Calculated properties

We ran HSE06@PBE on BiSbTe3 [P3m1, #156] (under an applied pressure of 0.5 GPa) and found that its computed direct gap Eg,dir is 0.466 eV.
We ran GGA-PBE on Ni2Cu2In3Sn [Pmm2, #25] (lattice parameters set to Au2Cu2In3Sn values) and found that its mean NN distance is 2.687 angstrom and its mean distance between the nickel site and the 9 closest atoms is 2.785 angstrom.